Within r²SCAN+rVV10, Ca substituting for K (site 4 of 4) in K4SnO4 in P-1 (1 in 16) is found to have a substitution energy E_sub of -1.11 eV. Within DFT (r2SCAN), the MoTi(010) surface in Pmmn (4.7 Å film) is found to have a density of electronic states g(E) within roughly 0.2 eV on either side of the Fermi level of 1.031 states/eV per atom.